Compound  Symmetry  Functional  σ_abs/V for a small spherical nanoparticle in water at λ = 400–700 nm [μm²/μm³]  σ_abs/V for a small spherical nanoparticle in water at λ = 700–1350 nm [μm²/μm³]
Nb₂Cr₃B₄ (niobium chromium boride)  #14  r2SCAN  13  4.9
Y₃Zn₉In₂ intermetallic  #71  r2SCAN  16  4.6